crystal  system  theory  remark  result
amorphous SiO2 with 4.1 OH/nm²  tetrakis(dimethylamido)hafnium adsorbed on a full inhibitor layer of (3-aminopropyl)triethoxysilane (bound by APTES + H* → SiC7H18NO2* + C2H6O; 1.4 per nm²), 1.45 nm² periodic slab, gas held at 10 Pa  transition-state theory on ωB97M-V//r2SCAN+rVV10  not checked against measurements; one patch of a glass that a learned potential made; the slab has a lower form; with estimated vibrations  log₁₀ of the equilibrium fractional surface coverage of the undissociated molecule at 250 °C, reactions excluded -7.8
bare Ru(0001)  RuO4 adsorbed on a full inhibitor layer of thiophene (bound by thiophene → C4H4S*; 2.5 per nm²), less one molecule per cell,, 1.57 nm² cell, gas at 10 Pa  transition-state theory on r2SCAN+rVV10  not checked against measurements; with estimated vibrations  log₁₀ of the equilibrium fractional surface coverage of the undissociated molecule at 250 °C, reactions excluded 0.0
clean (110) surface of tungsten  HfCl4 adsorbed on a full inhibitor layer of 1-hexyne (bound by BuCCH → C6H9* + ½ H2; 5.4 per nm²), less one molecule per cell,, 1.48 nm² periodic slab, gas held at 10 Pa  transition-state theory on rev-vdW-DF2//r2SCAN+rVV10  not checked against measurements; with estimated vibrations  log₁₀ of the equilibrium fractional surface coverage of the undissociated molecule at 250 °C, reactions excluded -10.4
amorphous HfO2 with 6.7 OH per nm²  tricarbonyl(trimethylenemethane)ruthenium adsorbed on a full inhibitor layer of 3-hexyne (bound by hexyne + H* → C6H11*; 2.5 per nm²), 1.19 nm² cell, gas at 10 Pa  transition-state theory on HSE06-D3(BJ)//r2SCAN+rVV10  not checked against measurements; one patch of a glass that a learned potential made; with estimated vibrations  log₁₀ of the equilibrium fractional surface coverage of the undissociated molecule at 250 °C, reactions excluded -8.7
bare Mo(110)  MoCl5 adsorbed on a full inhibitor layer of pivalic acid (bound by tBuCOOH → C5H9O* + O* + ½ H2; 2.6 per nm²), 1.54 nm² cell, gas at 10 Pa  transition-state theory on rev-vdW-DF2//r2SCAN+rVV10  not checked against measurements; it binds more strongly between the inhibitors; the adsorbed precursor is ionized, so this holds only at about one per cell; with estimated vibrations  log₁₀ of the equilibrium fractional surface coverage of the undissociated molecule at 400 °C, reactions excluded -7.8
pristine (100) surface of TiN  bis(ethylcyclopentadienyl)ruthenium adsorbed on a full inhibitor layer of 1-hexyne (bound by BuCCH → C6H9* + ½ H2; 5.6 per nm²), 1.78 nm² periodic slab, gas held at 10 Pa  transition-state theory on rev-vdW-DF2//r2SCAN+rVV10  not checked against measurements; with estimated vibrations  log₁₀ of the equilibrium fractional surface coverage of the undissociated molecule at 250 °C, reactions excluded -10.5
a-Si3N4 with an areal density of 4.3 per nm² for NH2 and 4.3 per nm² for NH  ethanethiol adsorbed, 1.16 nm² periodic slab, gas held at 10 Pa  transition-state theory on optB88-vdW//r2SCAN+rVV10  not checked against measurements; one patch of a glass that a learned potential made; the slab has a lower form  log₁₀ of the equilibrium fractional surface coverage of the undissociated molecule at 250 °C, reactions excluded -5.9
amorphous Al2O3 with 7.2 OH/nm²  tetrakis(dimethylamido)molybdenum adsorbed on a full inhibitor layer of (dimethylamino)trimethylsilane (bound by SiMe3(NMe2) + H* → SiC3H9* + C2H7N; 2.7 per nm²), 1.11 nm² periodic slab, gas held at 10 Pa  transition-state theory on r2SCAN+rVV10  not checked against measurements; one patch of a glass that a learned potential made; the slab has a lower form; with estimated vibrations  log₁₀ of the equilibrium fractional surface coverage of the undissociated molecule at 250 °C, reactions excluded -9.3